ScZnIn [P63mc, hexagonal] by GGA-PBEsol (remark: without LO-TO splitting) -> highest zone-center phonon 231 cm⁻¹
WIrCo2 [Cmcm, orthorhombic] by GGA-PBEsol (remark: without LO-TO splitting) -> highest zone-center phonon 279 cm⁻¹
Y3IrPd2Al3 [P-62m, hexagonal] by PET-OMAD-S (machine-learned potential) (remark: without LO-TO splitting) -> highest zone-center phonon 305 cm⁻¹
HgSnS [P3m1] by PET-OMAD-S (machine-learned potential) (remark: without LO-TO splitting) -> highest zone-center phonon 201 cm⁻¹
AgCu9 [P4/mmm, tetragonal] by MEAM (force field) (remark: without LO-TO splitting) -> highest zone-center phonon 220 cm⁻¹
Cs3AgF4 [Immm] by SevenNet-0 (machine-learned potential) (remark: without LO-TO splitting) -> highest zone-center phonon 284 cm⁻¹
MgPbBr4 [P2/m] by MACE-MPA-0+D3(BJ) (machine-learned potential) (remark: without LO-TO splitting) -> highest zone-center phonon 231 cm⁻¹
MnCo2 [Cmcm, orthorhombic] by r²SCAN (remark: without LO-TO splitting) -> highest zone-center phonon 325 cm⁻¹
La5Ga2 [C2/c, monoclinic] by PET-OMAD-S (machine-learned potential) (remark: without LO-TO splitting) -> highest zone-center phonon 142 cm⁻¹
Pt2B [Pnnm, orthorhombic] by PET-OMat-S (machine-learned potential) (remark: without LO-TO splitting) -> highest zone-center phonon 595 cm⁻¹
Ga3NAsSb [Imm2, orthorhombic] by SevenNet-0 (machine-learned potential) (remark: without LO-TO splitting) -> highest zone-center phonon 310 cm⁻¹
V3Ni2 [I4/mmm] by GGA-PBEsol (remark: without LO-TO splitting) -> highest zone-center phonon 313 cm⁻¹
V2Ru [P-3m1] by GGA-PBEsol (remark: without LO-TO splitting) -> highest zone-center phonon 289 cm⁻¹
GdPd2Si [Pnma] by SevenNet-0 (machine-learned potential) (remark: without LO-TO splitting) -> highest zone-center phonon 300 cm⁻¹
Zr4SnC2Sb [P-6m2, hexagonal] by PET-OMat-S (machine-learned potential) (remark: without LO-TO splitting) -> highest zone-center phonon 542 cm⁻¹
V10Mo [C2/m] by PET-MAD-S 1.6 (machine-learned potential) (remark: without LO-TO splitting) -> highest zone-center phonon 248 cm⁻¹
SrNiSi [P213] by GGA-PBEsol (remark: without LO-TO splitting) -> highest zone-center phonon 370 cm⁻¹
Sr2ZrSnO6 [P21/c, monoclinic] by rigid-ion Morse (force field) (remark: without LO-TO splitting) -> highest zone-center phonon 890 cm⁻¹
wolframite-type MgMoO4 [P2/c, monoclinic] by GGA-PBEsol (remark: without LO-TO splitting) -> highest zone-center phonon 886 cm⁻¹
RuCo2Ni2 [C2/m] by GGA-PBEsol (remark: without LO-TO splitting) -> highest zone-center phonon 279 cm⁻¹
Rh2AsBi [P21/c, monoclinic] by GGA-PBEsol (remark: without LO-TO splitting) -> highest zone-center phonon 265 cm⁻¹
MoGeSi [P4/mmm] by GGA-PBEsol (remark: without LO-TO splitting) -> highest zone-center phonon 415 cm⁻¹
MoPd5 [Cmmm, orthorhombic] by MEAM (force field) (remark: without LO-TO splitting) -> highest zone-center phonon 234 cm⁻¹
TiCo8 [I4/mmm, tetragonal] by PET-OMat-S (machine-learned potential) (remark: without LO-TO splitting) -> highest zone-center phonon 251 cm⁻¹